Crystal & Space group & Theory & Intensity reflection coefficient at 450 nm [%] & Intensity reflection coefficient at 550 nm [%] & Intensity reflection coefficient at 633 nm [%] & Intensity reflection coefficient at 650 nm [%] \\
\hline
tetragonal TaPt6Al & P4/mmm & r2SCAN & 61 & 58 & 57 & 57 \\
orthorhombic Ag5Au3 & Cmmm & r2SCAN & 50 & 91 & 94 & 94 \\
hexagonal Ti2Mn3Ge & P63/mmc & r2SCAN & 52 & 52 & 57 & 57 \\
tetragonal RuIr5 & P4/mmm & r2SCAN & 74 & 74 & 75 & 75 \\
tetragonal BaPrMn2O5 & P4/mmm & r2SCAN+U & 15 & 11 & 9 & 8 \\
monoclinic AgAu7In2Bi2 & C2/m & r2SCAN & 71 & 81 & 82 & 82 \\
WRhPt & I4mm & r2SCAN & 64 & 65 & 71 & 71 \\
NiBO3 & R-3c & r2SCAN+U & 11 & 24 & 25 & 25 \\
BaScGa2 & P4/mmm & r2SCAN & 53 & 55 & 59 & 58 \\
Sn3P4 & R-3m & r2SCAN+rVV10 & 46 & 46 & 44 & 45 \\
B2 CuBe & - & r2SCAN & 83 & 96 & 96 & 97 \\
orthorhombic Zr3Al & Pmmn & r2SCAN & 56 & 57 & 57 & 57 \\
Fe4Pt5Au & P4/mmm & r2SCAN & 60 & 61 & 60 & 60 \\
Pr2Ni12P7 & P-6 & r2SCAN & 41 & 46 & 50 & 50 \\
tetragonal Ca4Al2N & I41/amd & r2SCAN & 51 & 44 & 45 & 47 \\
Ti2Co2Ir2ZnIn & P-4m2 & r2SCAN & 54 & 53 & 50 & 49 \\
cubic YScGaAl & F-43m & r2SCAN & 59 & 60 & 59 & 59 \\
tetragonal Hf3Ru2 & P4/mmm & r2SCAN & 47 & 52 & 51 & 52 \\
hexagonal La3Mg3IrPt2 & P-62m & r2SCAN & 41 & 48 & 61 & 61 \\
rhombohedral BaPd2PtIn4 & R-3m & r2SCAN & 37 & 52 & 66 & 67 \\
orthorhombic MgNi6Al5 & Immm & r2SCAN & 47 & 37 & 38 & 40 \\
hexagonal HfIrGe & P-62m & r2SCAN & 47 & 44 & 48 & 48 \\
tetragonal ScCo2Ge2 & I4/mmm & r2SCAN & 44 & 40 & 46 & 46 \\
tetragonal Pd2ZnAl & P4/mmm & r2SCAN & 33 & 61 & 80 & 83 \\
tetragonal Sr2Zn4In3Ge & P-4m2 & r2SCAN & 51 & 56 & 57 & 56 \\
orthorhombic Ti4Co3Cu & Pmmm & r2SCAN & 52 & 46 & 45 & 45 \\
orthorhombic NbCo5 & Cmmm & r2SCAN & 63 & 63 & 62 & 62 \\
zinc blende SnGe & - & r2SCAN & 44 & 41 & 45 & 46 \\
hexagonal YbPdPb & P-62m & r2SCAN & 51 & 58 & 59 & 58 \\
tetragonal Sc2CuGa9 & P4/mmm & r2SCAN & 74 & 75 & 75 & 75 \\
PtAg5 & Cmmm & r2SCAN & 57 & 59 & 67 & 69 \\
tetragonal ZrGa2 & I41/amd & r2SCAN & 56 & 55 & 52 & 53 \\